PBEsol+DMFT gives MnMo7 in P4/mmm (+1.6% biaxial strain in the (100) plane) a largest paramagnetic-state d-shell local moment at long times of 1.693 μ_B, a maximum instantaneous local moment of a d shell of 2.576 μ_B and a quasiparticle mass enhancement of 1.997.

PBEsol+DMFT predicts that Pt<sub>2</sub>MoS<sub>4</sub>Se<sub>2</sub> in P-6m2 has a largest paramagnetic-state d-shell local moment at long times of 0.037 μ_B, a maximum instantaneous local moment of a d shell of 1.768 μ_B and a quasiparticle mass enhancement of 1.004.